Simulation summary

| Crystal | Symmetry | Theory | Volume [Å^3/atom] |
|---|---|---|---|
| Sc2Ti3Si4 | Pnma | r²SCAN | 16 |